When Cs3BP2 (C2/c) is calculated with derived from HSE06, and from the study of doping limits (r²SCAN, against HSE06's band edges), the Fermi energy range ΔE_F between the two doping limits is 2.31 eV.